chlorinated m-HfO2(-111) (2.3 terminal Cl/nm², 6.9 bridging Cl/nm²), reaction Cl* + Hf(NMe2)4 → NMe2* + HfCl(NMe2)3 (Hf(NMe2)4 = tetrakis(dimethylamido)hafnium), lateral cell area: 1.31 nm² by optB88-vdW//r2SCAN+rVV10 (remark: r2SCAN+rVV10 missed its lab check on barriers; a lower path may exist; includes the strain of a crowded layer) -> reaction barrier from the adsorbed state 1.29 eV, ΔETS (vs. separated reactants) 0.36 eV